2H-molybdenum(IV) sulfide [P6₃/mmc, #194], P = 2 GPa; PET-OMat-S (machine-learned potential) (remark: doubtful: it includes the strain energy of another functional's geometry); enthalpy relative to the 1T phase: -275.1 meV/atom